Computed values

rev-vdW-DF2 predicts that CH₃CH(CH₃)O* dissociation to CH₃C(CH₃)O* + H* at the (0001) surface of ruthenium (remark: this method missed its lab check) has an activation barrier from the adsorbed reactant of 0.77 eV.